DFT results

| Formula | Symmetry | System | Theory | Remark | Smallest-magnitude principal value of the ¹⁷⁷Hf hyperfine tensor [MHz] | Hafnium-177 hyperfine interaction tensor eigenvalue with the middle absolute value [MHz] | Principal component of A(¹⁷⁷Hf) with the largest absolute value [MHz] |
|---|---|---|---|---|---|---|---|
| HfO2 | No. 29 | O-site F complexed with Hf-site Sc, charge -1, spin 1/2, on the O site with 3 Hf at a mean 2.10 Å, about C1 symmetry, nucleus: Hf with 7 O at 2.06 to 2.25 Å, 3.44 Å from the atom with the most spin | HSE06 | hardly checked against measurements for such a metal; this charge is never the stable one; the electron may be partly the host's own; the orbital term is left out, and may be large; the isotropic part lacks core polarization | -5.73 | -10.8 | -11.7 |